formula  symmetry  system  method  remark  result
GaAl4P2Sb3  Cm  (010) surface plane, 4.2 Å thick layer  DFT-HSE06  -  ionization energy 5.7 eV
ordered CoSi0.5Ge0.5  Cm  -  DFT (LDA)  doubtful: it includes the strain energy of another functional's geometry  ΔH_mix relative to CoGe (C2/m) and CoSi (C2/m) 16.07 meV atom⁻¹
Ca3PBrCl2  P4/mmm  -  DFT-r2SCAN  -  me* 0.42 m₀
Nb8Ta3AlMo4  Pm-3m  -  MS1  doubtful: it includes the strain energy of another functional's geometry  ΔH_mix relative to Nb2AlMo (Fm-3m) and Nb2TaMo (Fm-3m) -18.76 meV atom⁻¹
HfMoO5  C2/c  -  DFT-r2SCAN  -  mass per unit volume 5.194 g cm⁻³; average nearest-neighbor distance 1.826 Å; cell parameter a 8.202 Å; lattice parameter b 8.125 Å; lattice parameter c 7.773 Å; cell angle beta (conventional cell) 119.0 °
Ti3TaNb2Ru6  P-3m1  neutral ruthenium vacancy defect (Vac_Ru) (next to 4 Nb and 4 Ti), vs. pure elements, 36 atoms/cell  PET-OMat-S (machine-learned potential)  -  ΔEf 1.2 eV
Li2BaGeO4  I-42m  -  r2SCAN+D3(BJ)-ATM  -  me* 0.47 m₀
Pd2Ni3  R-3m  -  DFT-PBEsol  without LO-TO splitting  top zone-centre optical mode 292 1/cm
Sc3CuZn3Si2  P31m  neutral scandium vacancy defect (Vac_Sc), simulation box of 27 atoms  BEEF-vdW  -  average DOS within approximately ±0.4 eV of the Fermi level 0.388 states/eV per atom
LaPt3Cu2  P6/mmm  neutral lanthanum-on-copper antisite defect (La_Cu), vs. pure elements, 36 atoms/cell  SevenNet-l3i5 (machine-learned potential)  -  ΔEf 1.0 eV
MgYNi2Ga2  P-3m1  (10-10) surface plane, 14.4 Å thick layer  vdW-DF2  doubtful: it includes the strain energy of another functional's geometry  specific surface energy 1.3 J/m2
Ca5Zn4Ga  P4/mmm  (101) surface plane, 7.1 Å thick layer  DFT-r2SCAN  -  average nearest-neighbor distance 2.984 Å; separation of the film's two opposite outermost atomic planes 7.010 Å; closest atom–atom distance 2.680 Å
MgV2O4  Imma  Al substituting for Mg, 1 in 4  DFT-HSE06  doubtful: it includes the strain energy of another functional's geometry  substitution energy E_sub -0.3 eV
MgPt5Ga  P4/mmm  -  DFT-r2SCAN  -  average DOS within approximately ±0.4 eV of the Fermi level 0.706 states/eV per atom
ordered Ba0.25Sr0.75S  P4/mmm  neutral strontium vacancy defect (Vac_Sr) (site 2 of 2), vs. pure elements, 32 atoms/cell  optPBE-vdW  doubtful: it includes the strain energy of another functional's geometry  ΔEf 7.3 eV
Hf6GaBi2  P-62m  neutral oxygen in an interstitial position (O_i), simulation box of 27 atoms  DFT-HSE06  -  average DOS within approximately ±0.4 eV of the Fermi level 0.298 states/eV per atom
Mg3Ir2Ag  P4/mmm  (110) surface plane, 9.0 Å thick layer  DFT-HSE06  -  average DOS within approximately ±0.2 eV of the Fermi level 0.286 states/eV per atom
CsSnF2Br  Cm  (010) surface plane, 3.6 Å thick layer  BEEF-vdW  doubtful: it includes the strain energy of another functional's geometry  specific surface energy 0.2 J/m2
ScTaO4  P2/m  sheet, 3 layers  DFT (LDA)  -  CBM depth below vacuum 4.8 eV
Mg3La3PdAu2  P-62m  (10-10) surface plane, 6.7 Å thick layer  DFT-HSE06  -  work function Φ 2.7 eV
LuZnSn2  -  film with its surfaces parallel to the (100) planes, film thickness ~8 Å  DFT (LDA)  doubtful  average DOS within approximately ±0.2 eV of the Fermi level 0.635 states/eV per atom
Pb6SnTe7  R-3  Cl substituting for Te (next to 5 Pb and 1 Sn), 1 in 14  DFT-r2SCAN  -  cell parameter a 12.16 Å; lattice parameter c 11.36 Å; ⟨d⟩ from the doped site to its 6 NNs 3.311 Å; relative variation of the volume per atom -0.116 %
MoGe2  P6222  (0001) surface, 13.5 Å film  DFT (LDA)  -  work function Φ 4.6 eV
Nb4AgSnC2  P-6m2  (11-20) surface plane, 7.9 Å thick layer  HISS  doubtful: it includes the strain energy of another functional's geometry  specific surface energy 2.3 J/m2